Calculations on CaMg3I8 (space group P-3m1) with r2SCAN+rVV10 yield a density of 4.39 g cm⁻³, a formation energy with respect to competing phases of 10 meV per atom and an atomisation energy per atom of 2.98 eV/atom.
With r2SCAN+rVV10, we obtain for Cu2O(SeO4) (space group C2/m) a density of 4.79 g cm⁻³, a formation energy with respect to competing phases of 25 meV per atom and an atomisation energy per atom of 3.88 eV/atom.
With r2SCAN+U, we obtain for Mn5F12 (space group R-3) a density of 3.76 g cm⁻³ and a formation energy with respect to competing phases of 33 meV per atom.
Calculations on RbF3 (space group R-3m) with r2SCAN+rVV10 yield a density of 3.72 g cm⁻³, a formation energy with respect to competing phases of -28 meV per atom and an atomisation energy per atom of 2.49 eV/atom.
With r2SCAN+rVV10, we obtain for Tl2ZnBr4 (space group Ibam) a density of 6.10 g cm⁻³, a formation energy with respect to competing phases of 28 meV per atom and an atomisation energy per atom of 2.73 eV/atom.
Calculations on potassium vanadium trifluoride (space group C222_1) with r2SCAN+rVV10 yield a density of 3.46 g cm⁻³ and an atomisation energy per atom of 4.79 eV/atom.
With r2SCAN, we obtain for KRuO3 (space group P6_3/mmc) a density of 4.97 g cm⁻³ and an atomisation energy per atom of 4.55 eV/atom.
Calculations on K3AlSb2O6 (space group P-3m1) with r2SCAN yield a density of 4.15 g cm⁻³, a formation energy with respect to competing phases of 112 meV per atom and an atomisation energy per atom of 4.28 eV/atom.
With r2SCAN+U, we obtain for K2CuMoF6 (space group P2_1/c) a density of 3.82 g cm⁻³ and a formation energy with respect to competing phases of 86 meV per atom.
Calculations on Sc2MgGe2 (space group P4/mbm) with r2SCAN yield a density of 4.47 g cm⁻³, a formation energy with respect to competing phases of -15 meV per atom, an atomisation energy per atom of 4.27 eV/atom and a total density of states (TDOS) at EF of 0.28 per eV per atom.
Calculations on CsV3Sb4As (space group P6/mmm) with r2SCAN yield a density of 5.78 g cm⁻³, an atomisation energy per atom of 3.44 eV/atom and a total density of states (TDOS) at EF of 0.567 per eV per atom.
In experiments on SrPdF4 (I4/mcm), the density is 5 g/cm³ (KBrF4 type, X-ray). Calculations on SrPdF4 (space group I4/mcm) with PBE yield a density of 4.74 g cm⁻³, a formation energy with respect to competing phases of -25 meV per atom and an atomisation energy per atom of 4.24 eV/atom.
Calculations on CsTi2F6 (space group C2/c) with r2SCAN+U yield a density of 3.75 g cm⁻³.
Calculations on BaGeTeO6 (space group P312) with r2SCAN yield a density of 5.44 g cm⁻³, a formation energy with respect to competing phases of -55 meV per atom and an atomisation energy per atom of 4.76 eV/atom.
With r2SCAN, we obtain for Re8In2P (space group P4/mmm) a density of 16.60 g cm⁻³, a formation energy with respect to competing phases of 641 meV per atom, an atomisation energy per atom of 5.67 eV/atom and a total density of states (TDOS) at EF of 0.81 per eV per atom.
With r2SCAN, we obtain for AcNi2Sn2 (space group P2_1/m) a density of 9.07 g cm⁻³, a formation energy with respect to competing phases of -6 meV per atom, an atomisation energy per atom of 4.41 eV/atom and a total density of states (TDOS) at EF of 0.63 per eV per atom.